Simulation summary

When Au on Ga's site in wurtzite GaN (P63mc) (charge 0, spin 1, about Cs symmetry, nucleus: Ga with 4 N at 1.93 to 1.95 Å, 3.34 Å from the atom with the most spin) is calculated with DD-PBE0 on HSE06 geometries (remark: the ground state is unsure; the isotropic part lacks core polarization), the isotropic ⁶⁹Ga hyperfine coupling a is -20.6 MHz and the axial ⁶⁹Ga hyperfine coupling b (A∥ = a + 2b) is 0.95 MHz. We ran DD-PBE0 on HSE06 geometries on Ga on Ti's site next to interstitial H in rutile TiO2 (P42/mnm) (charge -1, spin 1/2, about C1 symmetry, nucleus: Ga with 6 O at 1.94 to 2.03 Å, part of the defect, 3.5 Å from the atom with the most spin) (remark: the isotropic part lacks core polarization) and found that its isotropic ⁶⁹Ga hyperfine coupling a is 1.73 MHz and its axial ⁶⁹Ga hyperfine coupling b (A∥ = a + 2b) is 0.25 MHz. When Si on As's site next to a vacancy of As in zinc-blende GaAs (F-43m) (charge -1, spin 1/2, about C1 symmetry, nucleus: Ga with 3 As at 2.50 to 2.62 Å and 1 Ga at 2.90 Å, 3.58 Å from the atom with the most spin) is calculated with DD-PBE0 on HSE06 geometries (remark: this charge is never the stable one; rough, as it's sensitive to the k-mesh; the isotropic part lacks core polarization), the isotropic ⁶⁹Ga hyperfine coupling a is 221 MHz and the axial ⁶⁹Ga hyperfine coupling b (A∥ = a + 2b) is 6.87 MHz. When Os at the Ga position in monoclinic gallium(III) oxide (charge +2, spin 3/2, on the Ga site with 6 O at a mean 2.00 Å, about Cs symmetry, nucleus: Ga with 6 O at 1.90 to 2.19 Å, 3.17 Å from the atom with the most spin, mean of 2 alike) is calculated with HSE06 (remark: the isotropic part lacks core polarization), the isotropic ⁶⁹Ga hyperfine coupling a is 20.5 MHz and the axial ⁶⁹Ga hyperfine coupling b (A∥ = a + 2b) is 1.27 MHz. We ran r²SCAN on HSE06 geometries on Hf at the Al position neighboring Ga at the Al position in theta-aluminum oxide (charge 0, spin 1/2, on the Al site with 4 O at a mean 1.77 Å and the Al site with 6 O at a mean 1.93 Å, about C1 symmetry, nucleus: Ga with 4 O at 1.86 to 1.87 Å, part of the defect, 2.93 Å from the atom with the most spin) (remark: this charge is never the stable one; the isotropic part lacks core polarization; in a test radical the isotropic part was over 25% off the all-electron value) and found that its isotropic ⁶⁹Ga hyperfine coupling a is 659 MHz and its axial ⁶⁹Ga hyperfine coupling b (A∥ = a + 2b) is 28.9 MHz. We ran r²SCAN on HSE06 geometries on Ga on In's site next to Ga on In's site in bixbyite In2O3 (Ia-3) (charge +1, spin 1/2, on the In site with 6 O at a mean 2.18 Å and the In site with 6 O at a mean 2.19 Å, about C1 symmetry, nucleus: Ga with 6 O at 1.97 to 2.09 Å, part of the defect, 2.08 Å from the atom with the most spin) (remark: the isotropic part lacks core polarization; in a test radical the isotropic part was over 25% off the all-electron value) and found that its isotropic ⁶⁹Ga hyperfine coupling a is -52.8 MHz and its axial ⁶⁹Ga hyperfine coupling b (A∥ = a + 2b) is 0.76 MHz. We ran HSE06 on a Ga monovacancy neighboring S at the P position in zinc-blende gallium(III) phosphide (charge 0, spin 1, about C3v symmetry, nucleus: Ga with 4 P at 2.34 to 2.37 Å, 2.34 Å from the atom with the most spin, mean of 3 alike) (remark: the isotropic part lacks core polarization) and found that its isotropic ⁶⁹Ga hyperfine coupling a is -23.9 MHz and its axial ⁶⁹Ga hyperfine coupling b (A∥ = a + 2b) is 0.83 MHz. We ran r²SCAN on HSE06 geometries on Ga on Si's site in 3C-SiC (F-43m) (3C polytype, charge 0, spin 1/2, about C3v symmetry, nucleus: Ga with 4 C at 1.98 to 2.11 Å, part of the defect, 2.11 Å from the atom with the most spin) (remark: the isotropic part lacks core polarization; in a test radical the isotropic part was over 25% off the all-electron value) and found that its isotropic ⁶⁹Ga hyperfine coupling a is -99.1 MHz and its axial ⁶⁹Ga hyperfine coupling b (A∥ = a + 2b) is 21.7 MHz.